Computed values

PBE predicts that Al₂PAs [P4̄m2, no. 115] has a lowest optical-branch frequency at the BZ center (negative for an imaginary mode) of 120.7 1/cm, an ε∞ (isotropic average) of 8.794 and a n∞ (orientational average) of 2.965. PET-OMat-S (machine-learned potential) predicts that Ga₅P₃As₂ [R3m, no. 160] has a lowest optical-branch frequency at the BZ center (negative for an imaginary mode) of 46.54 1/cm. PBE gives Pb₂SeTe [R3̄m, no. 166] (biaxially strained by -0.5% in the (0001) plane) a lowest optical-branch frequency at the BZ center (negative for an imaginary mode) of 22.15 1/cm. PET-OMat-S (machine-learned potential) predicts that B20 CoSi [P2₁3, no. 198] (biaxially strained by +1% in the (001) plane) has a lowest optical-branch frequency at the BZ center (negative for an imaginary mode) of 171.9 1/cm. PET-OMat-S+D3(BJ) (machine-learned potential) predicts that AlBNP [P6̄m2, no. 187] ((0001)-plane biaxial strain: +1.5%, cell clamped out of plane) has a lowest optical-branch frequency at the BZ center (negative for an imaginary mode) of 45.10 1/cm. SevenNet-0 (machine-learned potential) gives SnGe₃Se₄ [Cmmm, no. 65] a lowest optical-branch frequency at the BZ center (negative for an imaginary mode) of -117.3 1/cm. PBEsol gives Cd₂SeTe [P3m1, no. 156] (under 4 GPa pressure) a lowest optical-branch frequency at the BZ center (negative for an imaginary mode) of 17.43 1/cm. PET-MAD-S 1.6 (machine-learned potential) gives BaPbW₂O₈ [I4̄, no. 82] a lowest optical-branch frequency at the BZ center (negative for an imaginary mode) of 37.43 1/cm. PBEsol gives CsCl-type RuAl (biaxially strained by -3% in the (001) plane) a lowest optical-branch frequency at the BZ center (negative for an imaginary mode) of 335.4 1/cm. PET-MAD-S 1.6+D3(BJ) (machine-learned potential) predicts that tetradymite-type Sb₂SeTe₂ [R3̄m, no. 166] ([0001] axis strained uniaxially by +3.6%) has a lowest optical-branch frequency at the BZ center (negative for an imaginary mode) of 42.71 1/cm. PBEsol gives ZrGeSi2O8 [C2/m] a lowest optical-branch frequency at the BZ center (negative for an imaginary mode) of 46.71 1/cm, an ε∞ (isotropic average) of 4.314 and a n∞ (orientational average) of 2.077. PBEsol gives MoVN₂ [P4/mmm, no. 123] a lowest optical-branch frequency at the BZ center (negative for an imaginary mode) of -348.0 1/cm.